Q: What does r2SCAN+rVV10 give for the 180° domain wall on (010) in polar orthorhombic (Pca21) HfO2 (biaxially strained by -3% in the plane normal to the polar axis, with the tetragonal pattern kept and the polar layers offset by half a cell)?
A: The mean bond length of Hf (inside a domain) is 2.117 Å, the mean bond length of Hf (at the wall) is 2.150 Å and the mean bond length of Hf (at the moving wall's transition state) is 2.179 Å.